{"compound": "Ga₂Se₂Te", "space_group": "I4₁md, #109", "system": "Ag-on-Ga substitution (AgGa), site fraction 1/12", "method": "DSH", "calculated widest gap near the Fermi level [eV]": 1.941, "calculated gap between filled and empty levels [eV]": 0.000}
{"compound": "Hf₃ZrS₄Se₄", "space_group": "P2/m, #10", "system": "neutral Zr self-interstitial (Zrᵢ), 24-atom simulation cell", "method": "HSE06+D3(BJ)", "calculated widest gap near the Fermi level [eV]": 0.280, "calculated gap between filled and empty levels [eV]": 0.000}